Q: What does DFT (r2SCAN) give for (111) cleavage through a layer of interstitial H in cubic rhodium (Rh) (Fm-3m) (8.0 H per nm² or 1 per 2 primitive cells of the plane, neutral cell, cut between atomic planes 2.19 Å apart, with H on the relaxed surface after cleaving)?
A: The Bader charge of H is -0.17 e, the shortest H-Rh distance is 1.82 Å and the height of H above the outermost host atom is 0.96 Å.

Q: What does DFT (r2SCAN) give for an additional H atom in a-TaC (in one cell, at the most stable site, with nearby atoms Ta 1.97, Ta 2.02, Ta 2.03 Å away) (remark: a learned potential made the glass)?
A: The Bader charge of H is -0.60 e, the rough partial volume of H is 1.3 Å³ and the largest displacement of a host atom (one of Ta) is 0.05 Å.

Task: estimate the DFT (r2SCAN) result for V_OH defect (one H inside an O vacancy) in amorphous SnO2 (charge 0, with H bonded to Sn at 1.82 Å, Sn at 1.96 Å, and 2.65 Å from the nearest O) (remark: a learned potential made the glass).
Answer: Bader charge of H -0.40 e

Task: estimate the DFT (r2SCAN) result for an additional H atom in a-W36Si14N50 (in one cell, at the highest saddle of the easiest endless path, with nearby atoms Si 1.63, W 1.76, N 2.09 Å away) (remark: a learned potential made the glass).
Answer: Bader charge of H -0.62 e, rough partial volume of H 1.9 Å³ and largest displacement of a host atom (one of Si) 0.48 Å

Q: What does DFT (r2SCAN) give for interstitial H in amorphous In-Ge-O with an In/Ge atomic ratio of 5/1 (charge 0, with H bonded to In at 2.32 Å, and 2.41 Å from the nearest O) (remark: a learned potential made the glass)?
A: The Bader charge of H is -0.04 e.

Task: estimate the DFT (r2SCAN) result for V_O containing one H in amorphous In_3Hf_1Zn_2O_x (charge 0, with H bonded to In at 1.84 Å, Zn at 2.00 Å, and 2.37 Å from the nearest O) (remark: a learned potential made the glass).
Answer: Bader charge of H -0.47 e

Task: estimate the DFT (r2SCAN) result for V_O containing one H in amorphous In_4Sn_1Zn_1O_x (charge 0, with H bonded to Sn at 2.02 Å, In at 2.18 Å, and 2.85 Å from the nearest O) (remark: a learned potential made the glass).
Answer: Bader charge of H -0.45 e